Computed values

[r2SCAN+D4] SbTe2 in P63mc: formation energy = 0.0 eV/atom
[r2SCAN] HgAg₃ in #10: formation energy = 0.0 eV/atom
[r2SCAN] Ga₃Sc₂Lu₃O₁₂ garnet: formation energy = -3.2 eV/atom
[r2SCAN] Zn₂₄Se₆S₁₇ in #6: formation energy = -0.9 eV/atom